DFT results

* potassium lithium aluminum iodide KLiAl2I8 (P-3): r²SCAN+rVV10 hull distance 20 meV/atom, cohesive energy 2.83 eV per atom, calculated density 4.01 g/cm^3, spin-orbit-corrected formation energy per atom -1.012 eV per atom